Simulation summary

compound  case  method  remark  result
HCOOH adsorbed on bare β-Ga2O3(010)  coverage 0.73 per nm², intact  r2SCAN+rVV10  the surface is metastable, as it has a lower form; at best metastable, as a reacted form is lower in r2SCAN+rVV10; a bond of the surface opens  ΔE<sub>ads</sub> (negative means binding) -2.19 eV
AlH<sub>3</sub> adsorbate on Mo(110)  -  r2SCAN+rVV10//rev-vdW-DF2  the same calculation in rev-vdW-DF2 missed its lab check; some starts fell apart, so it may be short-lived  binding energy to the surface (negative if bound) -3.54 eV; E<sub>form</sub> (ref. Al(s), H<sub>2</sub>(g)) -1.99 eV
AlCl3 adsorbed on bare W(110)  coverage 0.88 per nm², intact  RPA@PBEsol//r2SCAN+rVV10  not checked against measurements; the RPA's k-mesh may be too coarse; counts from the monomer, though the vapour can be largely dimers; at best metastable, as a reacted form is lower in r2SCAN+rVV10  ΔE<sub>ads</sub> (negative means binding) -2.19 eV
ZnMe2 adsorbed on bare α-Al2O3(0001)  coverage 0.73 per nm², intact  rev-vdW-DF2//r2SCAN+rVV10  not checked against measurements; at best metastable, as a reacted form is lower in r2SCAN+rVV10  ΔE<sub>ads</sub> (negative means binding) -0.66 eV
AlMe2F adsorbed on α-cristobalite SiO2(101) with 4.9 single silanols per nm²  molecular adsorbate, areal density 0.61 nm⁻²  RPBE-D3//r2SCAN+rVV10  the same calculation in r2SCAN+rVV10 missed its lab check; counts from the monomer, though the vapour can be largely dimers  ΔE<sub>ads</sub> (negative means binding) -1.22 eV
XeF<sub>2</sub> on the Si(100)-(2×1):H surface, one H on every dimer atom  molecular adsorbate, areal density 0.85 nm⁻²  RPBE-D3//r2SCAN+rVV10  not checked against measurements; at best metastable, as a reacted form is lower in r2SCAN+rVV10  ΔE<sub>ads</sub> (negative means binding) -0.21 eV
Al(CH3O)I2 adsorbed on Al-terminated Al3Ta(110)  -  r2SCAN+rVV10//rev-vdW-DF2  the same calculation in rev-vdW-DF2 missed its lab check  binding energy to the surface (negative if bound) -3.26 eV; E<sub>f</sub> [Al(s)/CH<sub>4</sub>(g)/H<sub>2</sub>O(g)/HI(g)/H<sub>2</sub>(g) references] -4.67 eV
Hf(NMe2)4 adsorbed on bare β-Mo2N(001)  molecular adsorbate, areal density 0.69 nm⁻²  r2SCAN+rVV10  this method missed its lab check; the surface is metastable, as it has a lower form  ΔE<sub>ads</sub> (negative means binding) -4.11 eV
HfCl<sub>4</sub> on unpassivated RuO<sub>2</sub>(110)  molecular adsorbate, areal density 0.85 nm⁻²  r2SCAN+rVV10  this method missed its lab check; partly dissociated, with a bond stretched by over 18%; the slab's magnetism is unchecked; the slab's magnetism is probably much exaggerated  ΔE<sub>ads</sub> (negative means binding) -3.31 eV
ZnCl2 adsorbed on amorphous InGaZnO4 with 6.9 OH per nm²  coverage 0.86 per nm², intact  HSE06-D3//r2SCAN+rVV10  not checked against measurements; one small patch, and a learned potential made the glass; the surface is metastable, as it has a lower form; a bond of the surface opens  ΔE<sub>ads</sub> (negative means binding) -2.25 eV
atomic O on beta-Si<sub>3</sub>N<sub>4</sub>(0001) with 6.0 OH/nm² and 6.0 NH/nm²  0.67/nm² coverage  rev-vdW-DF2//r2SCAN+rVV10  not checked against measurements; the surface is metastable, as it has a lower form; a bond of the surface opens  ΔE<sub>ads</sub> (negative means binding) -2.68 eV; adsorption energy relative to ½ O<sub>2</sub> 0.40 eV
F on the bare amorphous HfO<sub>2</sub> surface  0.84/nm² coverage  rev-vdW-DF2//r2SCAN+rVV10  not checked against measurements; one small patch, and a learned potential made the glass  ΔE<sub>ads</sub> (negative means binding) -3.37 eV; adsorption energy relative to ½ F<sub>2</sub> -2.19 eV
bare m-ZrO<sub>2</sub>(001) with adsorbed NH<sub>3</sub>  molecular adsorbate, areal density 0.93 nm⁻²  rev-vdW-DF2//r2SCAN+rVV10  the surface is metastable, as it has a lower form  ΔE<sub>ads</sub> (negative means binding) -1.35 eV
SiF<sub>4</sub> on Si-terminated tetragonal MoSi<sub>2</sub>(112) with 7.3 preadsorbed Si atoms/nm²  simulation cell of 1.24 nm² in the surface plane  RPBE//rev-vdW-DF2  the same calculation in rev-vdW-DF2 missed its lab check on clean surfaces; the search may have missed a lower arrangement of the layer  binding energy to the surface (negative if bound) 0.11 eV; change in adsorption energy relative to the clean surface (positive = weaker binding) 0.04 eV
SiO adsorbed on Ru(0001)  -  r2SCAN+rVV10//rev-vdW-DF2  the same calculation in rev-vdW-DF2 missed its lab check  binding energy to the surface (negative if bound) -3.29 eV; ΔE<sub>f</sub> (vs. H<sub>2</sub>O(g), SiH<sub>4</sub>(g), H<sub>2</sub>(g)) -1.53 eV
Ni(100) with adsorbed AlCl3 and no other surface species or termination layer  intact molecule, surface coverage 1.04 nm^-2  vdW-DF2  the same calculation in r2SCAN+rVV10 missed its lab check; counts from the monomer, though the vapour can be largely dimers; at best metastable, as a reacted form is lower in r2SCAN+rVV10  ΔE<sub>ads</sub> (negative means binding) -1.37 eV